Simulation summary

Within r2SCAN+rVV10, Gd2CI2 [P-3m1] is found to have a density of 6.96 g/cm³, an energy above competing phases of 50 meV/atom and a cohesive energy of 4.97 eV/atom.
Within r2SCAN+rVV10, the ThIr3Ge2(0001) surface [P6/mmm] (remark: perhaps lowered by a distortion) is found to have a surface energy of 1.73 J/m².
Within LDA (rigid bands), CN|Si2|H at +2.5% strain with 15×10¹² electrons per cm² is found to have a Stark shift of the gap of 13 meV, a gate voltage of -2.44 V and a capacitance-equivalent thickness of 1.75 nm.
ScCu4Al8 [I4/mmm] was studied in r2SCAN meta-GGA, where its density equals 4.51 g/cm³, its energy above competing phases equals 17 meV/atom, its cohesive energy equals 4.02 eV/atom and its states at Fermi level equals 0.28 per eV per atom.
Within HSE06 hybrid DFT, CaMg2F6 [P-31m] is found to have a net magnetic moment of 0.00 μB per atom.
Within r2SCAN+rVV10, BaBePH [P3m1] is found to have a density of 4.30 g/cm³ and a cohesive energy of 3.83 eV/atom.
Within r2SCAN+U, Sr3Fe2O5 [Immm] is found to have a formation energy of -2.46 eV per atom.
CeNiSi [I41md] was studied in r2SCAN meta-GGA, where its formation energy equals -0.74 eV per atom.
MoTe2 doped to 10^20.51 cm⁻³ with niobium and grown at 800 °C with the anion chemical potential a fraction 0.35 of the way from the anion-poor to the anion-rich limit was studied in r2SCAN (remark: an upper limit), where its log10 of the compensating charge per cm³ equals 12.
SrSeF [Cmce] was studied in HSE06 hybrid DFT, where its calculated least direct gap equals 2.44 eV.
Within r2SCAN+rVV10, BaAu2SnS4 [I222] is found to have a volume of 25.9 Å³ per atom.
the Ge recoil in GaP under +2% strain was studied in PBEsol with the dimer method, where its barrier against return equals 0.839 eV.